Simulation summary

Formula & Space group & Theory & Result \\
\hline
Ga6Al & P4/nbm & r2SCAN & states at the Fermi level per eV per atom of its element (Ga 4s) 0.089; states at the Fermi level per eV per atom of its element (Ga 4p) 0.31; states at the Fermi level per eV per atom of its element (Al 3p) 0.27 \\
tetragonal intermetallic SrCu₄Ga₄ & I4/m & r2SCAN & states at the Fermi level per eV per atom of its element (Sr 4d) 0.30; states at the Fermi level per eV per atom of its element (Cu 3d) 0.038; states at the Fermi level per eV per atom of its element (Ga 4s) 0.019; states at the Fermi level per eV per atom of its element (Ga 4p) 0.18 \\